First-principles data

| Crystal | Symmetry | System | Functional | Remark | Result |
|---|---|---|---|---|---|
| monoclinic yttrium zirconium nitride YZr5N6 | C2/m | (010) surface plane, thickness t = 9.7 Å | r2SCAN meta-GGA | - | D(E) averaged from about 0.2 eV below to about 0.2 eV above E_F 0.340 states/eV per atom |
| hexagonal intermetallic La3Rh2AgIn3 | P-62m | - | r2SCAN meta-GGA | - | D(E) averaged from about 0.2 eV below to about 0.2 eV above E_F 0.699 states/eV per atom |
| trigonal intermetallic Ag8Cu | P-31m | - | HSE03 | - | D(E) averaged from about 0.2 eV below to about 0.2 eV above E_F 0.215 states/eV per atom |
| rhombohedral tin sesquiselenide (Sn2Se3) | R-3m | nanosheet, number of layers: 2 | rVV10 | - | D(E) averaged from about 0.2 eV below to about 0.2 eV above E_F 0.479 states/eV per atom |
| rhombohedral intermetallic PtPd2Ni4 | R3m | - | r2SCAN meta-GGA | - | D(E) averaged from about 0.2 eV below to about 0.2 eV above E_F 0.714 states/eV per atom; spin polarization ratio near the Fermi energy -58.29 %; largest on-site spin moment 1.042 μ_B |
| orthorhombic intermetallic La4RuIr | Cmmm | (100) surface plane, thickness t = 4.7 Å | HSE06 hybrid DFT | doubtful | D(E) averaged from about 0.2 eV below to about 0.2 eV above E_F 0.775 states/eV per atom |
| monoclinic strontium palladium germanide Sr2PdGe2 | C2/m | - | DFT (PBEsol) | - | D(E) averaged from about 0.2 eV below to about 0.2 eV above E_F 0.543 states/eV per atom; Hill shear modulus 24.72 GPa; aggregate Young's modulus Y (VRH) 63.56 GPa; Voigt-Reuss-Hill Poisson ratio ν_VRH 0.285; polycrystalline longitudinal sound velocity 3.820 km/s; aggregate shear-wave velocity V_S 2.093 km/s |
| intermetallic Ir2RhAl8 | - | (001) slab, thickness: approx. 11 Å, indexing: ordered cell, substitution: Ga for outermost Al | HSEsol | - | D(E) averaged from about 0.2 eV below to about 0.2 eV above E_F 0.169 states/eV per atom |